A gain peak (mostly the symmetric C-H stretch of CH3 bonded to N) in the infrared difference spectrum (after less before, reacting groups only, field normal to the surface, 20 cm-1 line width) of the step SiMe3(NMe2) → SiMe3* + NMe2* on adsorbate-free GaN(101̄0) (1.0 nm² cell) was studied in r²SCAN+rVV10 (remark: not checked against measurements; the product may have lower forms), where its IR intensity gained per cell (single-line equivalent at equal height) equals 19 km/mol. Within r²SCAN+rVV10, a gain peak (mostly the N-H stretch of hydrogen-bonded NH2 bonded to Si; the lower in wavenumber of 2 such) in the infrared difference spectrum (after less before, reacting groups only, field normal to the surface, 20 cm-1 line width) of the step N-Hf(NH2)(NMe2)2* + NH3 → N-Hf(NH2)2(NMe2)* + HNMe2 (earlier: Hf(NMe2)4 binds at N-H and loses NMe2 as HNMe2, then NH3 replaces the grafted group's NMe2 with NH2, releasing HNMe2) on β-Si₃N₄(0001) with surface densities of 6.0 nm⁻² for NH₂ and 6.0 nm⁻² for NH (1.5 nm² cell) (remark: not checked against measurements; the product may have lower forms) is found to have an IR intensity gained per cell (single-line equivalent at equal height) of 55 km/mol. A gain peak (mostly the scissor of CH2 bonded to two Mo and O) in the infrared difference spectrum (after less before, reacting groups only, field normal to the surface, 20 cm-1 line width) of the step OMe* → H2C=O* + H* (earlier: OMe is adsorbed alone) on Mo(110) with no preadsorbed species (1.1 nm² cell) was studied in r²SCAN+rVV10 (remark: not checked against measurements; the product may have lower forms), where its IR intensity gained per cell (single-line equivalent at equal height) equals 2.7 km/mol. A gain peak (mostly the Sn-H stretch of SnH bonded to three Si) in the infrared difference spectrum (after less before, reacting groups only, field normal to the surface, 20 cm-1 line width) of the step AsH3(g) → AsH2* + H* (at the two atoms of one dimer (bare Si and bare Sn)) on clean Si(001)-(2×1) surface (2.4 nm² cell) was studied in r²SCAN+rVV10 (remark: not checked against measurements; the product may have lower forms), where its IR intensity gained per cell (single-line equivalent at equal height) equals 33 km/mol.